| crystal | space group | system | functional | remark | result | lab value |
|---|---|---|---|---|---|---|
| the gas-phase dissociative ionization e⁻ + Rh(CO)2 → Rh(CO) + CO⁺ + 2 e⁻ | - | - | PBE0-D3(BJ)//ωB97X-D3(BJ) | not checked against measurements | thermodynamic threshold (T = 0 K) 15.64 eV | - |
| breakdown of CH$_2$NH already adsorbed on molybdenum (321) into CH$_2$* and NH* | - | - | r2SCAN+rVV10//rev-vdW-DF2 | not checked against measurements | reaction energy for separately adsorbed reactants and products -0.91 eV | - |
| gas-phase reaction HfCpCl3 + Si(OH)(OSiH3)3 → HfCp(OH)Cl2 + SiCl(OSiH3)3 | - | second reactant: a molecular model of a lone silanol; surface modeled: silica | transition-state theory with Eckart tunneling on r2SCAN-D4//ωB97X-D3(BJ) | not checked against measurements; another of the model's groups binds in the highest saddle, which may lie too low | base-10 logarithm of the limiting high-pressure rate constant k$_∞$ in cm³ molecule⁻¹ s⁻¹ at 100 °C -25.6; base-10 logarithm of the limiting high-pressure rate constant k$_∞$ in cm³ molecule⁻¹ s⁻¹ at 200 °C -24.2; base-10 logarithm of the limiting high-pressure rate constant k$_∞$ in cm³ molecule⁻¹ s⁻¹ at 300 °C -23.3; base-10 logarithm of the limiting high-pressure rate constant k$_∞$ in cm³ molecule⁻¹ s⁻¹ at 400 °C -22.5 | - |
| the aqueous equilibrium [MoO3(OH)]⁻ + H2O2 ⇌ [MoO2(O2)(OH)]⁻ + H2O | - | ligand, in any protonation state: peroxide | r2SCAN-D4/SMD//B3LYP-D4 with no outer waters | not checked against measurements, and ωB97M-V/SMD's mean absolute error on binding constants is 8.1 log units | log K at 25 °C 5.6 | - |
| Al vacancy on the Al termination of C2/m-phase CuAl(11$\bar{1}$) | - | most favorable surface distortion found within the unreconstructed surface's cell, bulk β = 125° | PBEsol + transition-state theory with r2SCAN vibrations | the same calculation in r2SCAN missed its lab check on pure metals' adatoms; its lowest form is Al vacancy plus Al on Cu's site plus Cu on Al's site; another, rearranged cut of this plane is lower; this form of the face wouldn't be stable in equilibrium; the path runs obliquely to this direction | log₁₀(D$_∥$ / cm² s⁻¹) of the defect at 300 °C, parallel to [1$\bar{1}$0] -15.8; decimal logarithm of the thickness-weighted surface mass diffusivity δD in cm³/s at 100 °C, [1$\bar{1}$0] direction, in the stoichiometric crystal -35.8; decimal logarithm of the thickness-weighted surface mass diffusivity δD in cm³/s at 300 °C, [1$\bar{1}$0] direction, in the stoichiometric crystal -26.6; decimal logarithm of the thickness-weighted surface mass diffusivity δD in cm³/s at 400 °C, [1$\bar{1}$0] direction, in the stoichiometric crystal -24.0 | - |
| B2 TiRh | Pm-3m | r2SCAN structure | r2SCAN + spin-orbit coupling | the lattice has imaginary phonons at 295 K in one or more functionals | ρ₀λ product (constant mean free path approximation) 5.49 ×10⁻¹⁶ Ω m² | - |
| intermediate in the aqueous cleavage of the Ge-O bond of Ge(GeH3)3-OGeH3 (a cluster model of germanium's native oxide) by OH⁻ | - | 3 further explicit waters, etchant at 1 mol/L, associative path; at this point: adduct | B3LYP-D4/C-PCM | - | length of the Ge–O bond to the leaving group 2.030 Å | - |
| the reaction cyclo[CCHCHCHCHCH]* → CHCHCHCHCHC* on N/Ti-terminated TiN(100) | - | - | rev-vdW-DF2 | not checked against measurements | reaction energy for separately adsorbed reactants and products 1.87 eV | - |
| Al$_3$YN$_4$ | Cm | ruthenium interstitial, atomically ordered alloy | DFT (r2SCAN) | the guest may have taken a host atom's site; this charge state isn't settled | Q$_{Bader}$(Ru), q = +2 0.68 e | - |
| Ta$_5$Ge$_3$ | I4/mcm | - | DFT (r2SCAN) | - | a-axis length 10.108 Å; c lattice constant 5.158 Å | a = 6.6, c = 12.01 Å (α, tetragonal) |
| Mg_i in CDO (SiCOH), CH3/Si = 2/3 | - | q = 0, ensemble mean over amorphous models, lowest-energy site in each | r2SCAN+rVV10 on r2SCAN geometries | not checked against measurements; the glass is a bond-switching model | solution energy relative to bulk Mg 0.85 eV; solution energy relative to a free Mg atom -0.97 eV | - |
| InGaZnO$_4$ (amorphous) | - | Zn atom (bonded to 5 O; 3.58 Å from the defect) at interstitial H (charge +1; as a hydroxyl; nearest metals Zn at 2.5 Å, In at 2.6 Å, Ga at 3.0 Å, In at 3.0 Å and In at 3.2 Å) | LAK on r2SCAN geometries | such values missed their lab check; a learned potential made the glass; includes a lasting rearrangement of the glass | zinc-67 quadrupolar coupling C_Q 22.3 MHz | - |